When N dopant on the O site at the 180° (100) domain wall in orthorhombic Pca2_1 ZrO$_{2}$ (with the tetragonal pattern reversed and the polar layers in register, charge -1, defect at (0.25, 0.75, 0.25) of the non-polar parent's cell, 3-fold O site, one defect per 51 Å² of wall) is calculated with r2SCAN+rVV10, the shortest bond of N (at its best place at the wall) is 2.00 Å, the Bader charge of N (at its best place at the wall) is -1.66 e, the shortest bond of N (in its preferred domain) is 2.01 Å and the Bader charge of N (in its preferred domain) is -1.65 e.